Hf$_{4}$TiW (space group Amm2, orthorhombic); DFT-r2SCAN; volume 20.4 Å³ per atom
Cr2Te2BrI, sheet; DFT-PBEsol; lattice parameter a 3.781 Å; unit-cell parameter b 5.344 Å; thickness between the outermost atoms 5.998 Å
Fe2CoAuN (space group P4/mmm); OFR2; volume 11.2 Å³ per atom
Ag$_{2}$Au$_{2}$Sn (space group Cm, monoclinic); DFT-HSE06; electronic density of states near the Fermi level (within about 0.4 eV) 0.233 states/eV per atom; shear modulus (VRH average) 18.54 GPa; Young's modulus (Voigt–Reuss–Hill average) 52.11 GPa; polycrystalline Poisson's ratio ν (Hill average) 0.405; speed of sound (longitudinal, polycrystalline) 2.997 km s⁻¹; S-wave velocity of the polycrystalline material 1.197 km s⁻¹
CsKNa2Se2 (space group P4mm); DFT-HSE06; orientationally averaged effective hole mass (harmonic average) 1.143 m_0
SrTa$_{4}$O$_{11}$ (space group P6$_{3}$22, hexagonal), Pb dopant on a Ta site (site 2 of 2), 1 in 8; vdW-DF-C09 (remark: doubtful: the moment doesn't fit the electron count, so bands are partly filled on this k-mesh); net μ$_{spin}$ per cell 0.764 Bohr magnetons; max. atomic spin moment m$_{s}$ 0.068 Bohr magnetons
SrPt$_{4}$B (space group P6/mmm, hexagonal), Ir dopant on a Pt site (6-fold site), 1 in 24; DFT-PBEsol; electronic density of states near the Fermi level (within about 0.4 eV) 0.567 states/eV per atom
HgCr$_{2}$Se$_{4}$ (space group I4$_{1}$/amd, tetragonal), Ag dopant on a Hg site, 1 in 4; DFT-HSE06; energy of substitution 0.60 eV
CaP$_{4}$ (space group P2$_{1}$/c, monoclinic), (010) facet, 7.7 Å film; DFT-PBEsol; electron affinity (EA) 3.60 eV
Ir$_{5}$Rh$_{4}$ (space group I4/mmm, tetragonal), (100) facet, 16.1 Å film; DFT-r2SCAN; average nearest-neighbor distance ⟨d$_{NN}$⟩ 2.635 Å; slab thickness between the outermost nuclei 14.64 Å; minimum interatomic distance 2.562 Å
YMn2B2 (space group I4/mmm), Al substituting for B, 1 in 10; PBEsol+DMFT; maximum dynamically screened moment of a d shell in the paramagnetic state 1.389 Bohr magnetons; max. d-shell μ$_{inst}$ 2.349 Bohr magnetons
Cu$_{2}$ZrSSeTe (space group C2/m, monoclinic), (001) facet, 21.1 Å film; PET-OMAD-S+D3(BJ) (machine-learned potential); surface energy per unit area 0.81 J m⁻²
NbW$_{2}$S$_{3}$Te$_{3}$ (space group Cm, monoclinic); rVV10; volume 23.5 Å³ per atom
CaRuCuSi$_{2}$ (space group I$\bar{4}$m2, tetragonal), (100) facet, 11.9 Å film; DFT-HSE06; theoretical energy band gap 0.00 eV
wolframite-type ScTaO$_{4}$, Se dopant on a Sc site, 1 in 4; SevenNet-0 (machine-learned potential); energy of substitution 9.36 eV
Y$_{6}$Sn$_{3}$N$_{2}$ (space group I4/mmm, tetragonal); DFT-HSE06 (remark: doubtful: it includes the strain energy of another functional's geometry); E$_{form}$ -1.22 eV/atom